{"compound": "antipolar orthorhombic (Pbca) HfO2 with Ce on 6.25% of the cation sites", "system": "clamped to the polar phase's (111) plane at +3% biaxial strain, in its own lowest orientation, one quasi-random Hf30Ce2O64 cell", "method": "PBEsol", "remark": "not checked against measurements", "pseudocubic short-axis length [Å]": 5.101, "bpc (apc ≤ bpc ≤ cpc) [Å]": 5.125, "length of the longest pseudocubic cell edge [Å]": 5.297}
{"compound": "Mg-substituted Pbca ZrO2 (antipolar orthorhombic), Mg/(all cations) = 3.12%, compensating O vacancy site fraction = 1.56%", "system": "in-plane cell vectors of the polar phase's (001) plane scaled by +1% biaxial strain, own orientation of lowest energy, one special quasi-random Zr31MgO63 cell", "method": "PBEsol", "remark": "not checked against measurements", "pseudocubic short-axis length [Å]": 4.987, "bpc (apc ≤ bpc ≤ cpc) [Å]": 5.099, "length of the longest pseudocubic cell edge [Å]": 5.300}
{"compound": "Ti-doped antipolar orthorhombic Pbca HfO2 with 37.5% of the cation sites occupied by Ti", "system": "fully relaxed, single Hf20Ti12O64 SQS", "method": "r2SCAN", "remark": "not checked against measurements", "pseudocubic short-axis length [Å]": 4.888, "bpc (apc ≤ bpc ≤ cpc) [Å]": 4.972, "length of the longest pseudocubic cell edge [Å]": 5.134}
{"compound": "m-phase HfO2 (P21/c) with a silicon content of 6.25% of all cations", "system": "in-plane cell vectors of the polar phase's (001) plane scaled by +2% biaxial strain, own orientation of lowest energy, one special quasi-random Hf30Si2O64 cell", "method": "r2SCAN+rVV10", "remark": "not checked against measurements", "pseudocubic short-axis length [Å]": 5.087, "bpc (apc ≤ bpc ≤ cpc) [Å]": 5.094, "length of the longest pseudocubic cell edge [Å]": 5.376}
{"compound": "tetragonal (P42/nmc) Hf0.5Zr0.5O2 with La on 6.25% of the cation sites, compensating vacancies on 1.56% of the O sites and uncompensated vacancies on 1.56% of the O sites", "system": "stress-free, one quasi-random Hf15Zr15La2O62 cell", "method": "HSE06", "remark": "not checked against measurements; the tetragonal cell is distorted, and is tetragonal only on average", "pseudocubic short-axis length [Å]": 5.104, "bpc (apc ≤ bpc ≤ cpc) [Å]": 5.119, "length of the longest pseudocubic cell edge [Å]": 5.213}
{"compound": "monoclinic Hf0.5Zr0.5O2 (P21/c) with uncompensated O vacancies on 1.56% of O sites", "system": "in-plane cell vectors of the polar phase's (001) plane scaled by -2% biaxial strain, own orientation of lowest energy, one special quasi-random Hf16Zr16O63 cell", "method": "LDA", "remark": "not checked against measurements", "pseudocubic short-axis length [Å]": 4.897, "bpc (apc ≤ bpc ≤ cpc) [Å]": 5.093, "length of the longest pseudocubic cell edge [Å]": 5.293}
{"compound": "O-deficient, Be-doped monoclinic Hf0.5Zr0.5O2 (P21/c), 3.12% of cation sites holding Be and 1.56% of O sites empty for charge neutrality", "system": "in-plane cell vectors of the polar phase's (111) plane scaled by +2% biaxial strain, own orientation of lowest energy, one special quasi-random Zr16Hf15BeO63 cell", "method": "LDA", "remark": "not checked against measurements", "pseudocubic short-axis length [Å]": 4.905, "bpc (apc ≤ bpc ≤ cpc) [Å]": 5.063, "length of the longest pseudocubic cell edge [Å]": 5.275}
{"compound": "P42/nmc HfO2 containing 6.25 cation% Gd, 3.12 cation% Ti and compensating vacancies on 1.56% of O sites", "system": "fully relaxed, single Hf29Gd2TiO63 SQS", "method": "r2SCAN+rVV10", "remark": "not checked against measurements", "pseudocubic short-axis length [Å]": 5.079, "bpc (apc ≤ bpc ≤ cpc) [Å]": 5.080, "length of the longest pseudocubic cell edge [Å]": 5.148}
{"compound": "oxygen-deficient tetragonal Hf0.5Zr0.5O2 (P42/nmc), 3.12% of O sites vacant with no charge compensation", "system": "in-plane cell vectors of the polar phase's (001) plane scaled by 0% biaxial strain, own orientation of lowest energy, one special quasi-random Hf16Zr16O62 cell", "method": "LDA", "remark": "not checked against measurements", "pseudocubic short-axis length [Å]": 4.998, "bpc (apc ≤ bpc ≤ cpc) [Å]": 5.000, "length of the longest pseudocubic cell edge [Å]": 5.195}
{"compound": "polar Pca2₁ ZrO2 containing Sc on 6.25% of cation sites together with compensating O-site vacancies on 1.56% of O sites", "system": "in-plane cell vectors of the polar phase's (001) plane scaled by +3% biaxial strain, own orientation of lowest energy, one special quasi-random Zr30Sc2O63 cell", "method": "r2SCAN", "remark": "not checked against measurements", "pseudocubic short-axis length [Å]": 4.989, "bpc (apc ≤ bpc ≤ cpc) [Å]": 5.223, "length of the longest pseudocubic cell edge [Å]": 5.434}
{"compound": "P21/c-phase HfO2 with 3.12% of cation sites La, 3.12% of cation sites Sc and 1.56% of O sites vacant to compensate charge", "system": "fully relaxed, single Hf30LaScO63 SQS", "method": "PBEsol", "remark": "not checked against measurements", "pseudocubic short-axis length [Å]": 5.109, "bpc (apc ≤ bpc ≤ cpc) [Å]": 5.190, "length of the longest pseudocubic cell edge [Å]": 5.281}
{"compound": "m-phase ZrO2 (P21/c) with a silicon content of 3.12% of all cations", "system": "fully relaxed, single Zr31SiO64 SQS", "method": "r2SCAN", "remark": "not checked against measurements", "pseudocubic short-axis length [Å]": 5.147, "bpc (apc ≤ bpc ≤ cpc) [Å]": 5.185, "length of the longest pseudocubic cell edge [Å]": 5.361}
{"compound": "O-deficient, Lu-doped monoclinic Hf0.5Zr0.5O2 (P21/c), 12.5% of cation sites holding Lu and 3.12% of O sites empty for charge neutrality", "system": "fully relaxed, single Hf14Zr14Lu4O62 SQS", "method": "r2SCAN+rVV10", "remark": "not checked against measurements", "pseudocubic short-axis length [Å]": 5.165, "bpc (apc ≤ bpc ≤ cpc) [Å]": 5.197, "length of the longest pseudocubic cell edge [Å]": 5.321}
{"compound": "monoclinic (P21/c) Hf0.5Zr0.5O2 with La on 3.12% of the cation sites, Y on 3.12% of the cation sites and compensating vacancies on 1.56% of the O sites", "system": "stress-free, one quasi-random Hf15Zr15LaYO63 cell", "method": "PBEsol", "remark": "not checked against measurements", "pseudocubic short-axis length [Å]": 5.134, "bpc (apc ≤ bpc ≤ cpc) [Å]": 5.216, "length of the longest pseudocubic cell edge [Å]": 5.303}
{"compound": "O-deficient, Y-doped monoclinic HfO2 (P21/c), 12.5% of cation sites holding Y and 3.12% of O sites empty for charge neutrality", "system": "fully relaxed, single Hf28Y4O62 SQS", "method": "HSE06", "remark": "not checked against measurements", "pseudocubic short-axis length [Å]": 5.172, "bpc (apc ≤ bpc ≤ cpc) [Å]": 5.198, "length of the longest pseudocubic cell edge [Å]": 5.326}
{"compound": "O-deficient, Ba-doped monoclinic Hf0.5Zr0.5O2 (P21/c), 3.12% of cation sites holding Ba and 1.56% of O sites empty for charge neutrality", "system": "in-plane cell vectors of the polar phase's (111) plane scaled by +3% biaxial strain, own orientation of lowest energy, one special quasi-random Zr16Hf15BaO63 cell", "method": "PBEsol", "remark": "not checked against measurements", "pseudocubic short-axis length [Å]": 4.983, "bpc (apc ≤ bpc ≤ cpc) [Å]": 5.159, "length of the longest pseudocubic cell edge [Å]": 5.348}
{"compound": "(Ga, V) co-doped monoclinic ZrO2 (P21/c) with 6.25% Ga and 6.25% V on the cation sites", "system": "fully relaxed, single Zr28Ga2V2O64 SQS", "method": "r2SCAN", "remark": "not checked against measurements", "pseudocubic short-axis length [Å]": 5.126, "bpc (apc ≤ bpc ≤ cpc) [Å]": 5.150, "length of the longest pseudocubic cell edge [Å]": 5.367}
{"compound": "polar Pca2₁ orthorhombic HfO2", "system": "epitaxially strained to the (001) plane of the polar phase at 0% biaxial strain, in its own lowest-energy orientation", "method": "PBEsol", "remark": "not checked against measurements", "pseudocubic short-axis length [Å]": 5.018, "bpc (apc ≤ bpc ≤ cpc) [Å]": 5.041, "length of the longest pseudocubic cell edge [Å]": 5.228}
{"compound": "O-deficient, Sc-doped monoclinic HfO2 (P21/c), 6.25% of cation sites holding Sc and 1.56% of O sites empty for charge neutrality", "system": "fully relaxed, single Hf30Sc2O63 SQS", "method": "PBEsol", "remark": "not checked against measurements", "pseudocubic short-axis length [Å]": 5.104, "bpc (apc ≤ bpc ≤ cpc) [Å]": 5.168, "length of the longest pseudocubic cell edge [Å]": 5.271}
{"compound": "non-polar orthorhombic (Pbcn) HfO2 with Pb on 6.25% of the cation sites and compensating vacancies on 3.12% of the O sites", "system": "stress-free, one quasi-random Hf30Pb2O62 cell", "method": "r2SCAN", "remark": "not checked against measurements", "pseudocubic short-axis length [Å]": 4.938, "bpc (apc ≤ bpc ≤ cpc) [Å]": 5.230, "length of the longest pseudocubic cell edge [Å]": 5.708}
{"compound": "Hf0.5Zr0.5O2, antipolar o-phase (Pbca), Si on 6.25% of cation sites, 3.12% of O sites vacant and uncompensated", "system": "fully relaxed, single Hf15Zr15Si2O62 SQS", "method": "r2SCAN+rVV10", "remark": "not checked against measurements", "pseudocubic short-axis length [Å]": 5.002, "bpc (apc ≤ bpc ≤ cpc) [Å]": 5.062, "length of the longest pseudocubic cell edge [Å]": 5.217}
{"compound": "(Si, Ce) co-doped monoclinic ZrO2 (P21/c) with 6.25% Si and 6.25% Ce on the cation sites", "system": "fully relaxed, single Zr28Si2Ce2O64 SQS", "method": "HSE06", "remark": "not checked against measurements; the monoclinic phase is strongly distorted", "pseudocubic short-axis length [Å]": 5.154, "bpc (apc ≤ bpc ≤ cpc) [Å]": 5.156, "length of the longest pseudocubic cell edge [Å]": 5.390}
{"compound": "O-deficient, Sr-doped monoclinic HfO2 (P21/c), 3.12% of cation sites holding Sr and 1.56% of O sites empty for charge neutrality", "system": "in-plane cell vectors of the polar phase's (001) plane scaled by +3% biaxial strain, own orientation of lowest energy, one special quasi-random Hf31SrO63 cell", "method": "r2SCAN+rVV10", "remark": "not checked against measurements", "pseudocubic short-axis length [Å]": 5.090, "bpc (apc ≤ bpc ≤ cpc) [Å]": 5.173, "length of the longest pseudocubic cell edge [Å]": 5.401}
{"compound": "Ge-doped t-ZrO2 (P42/nmc) with 6.25% cation substitution and 3.12% of O sites vacant, the vacancies left uncompensated", "system": "fully relaxed, single Zr30Ge2O62 SQS", "method": "r2SCAN+rVV10", "remark": "not checked against measurements", "pseudocubic short-axis length [Å]": 5.082, "bpc (apc ≤ bpc ≤ cpc) [Å]": 5.083, "length of the longest pseudocubic cell edge [Å]": 5.191}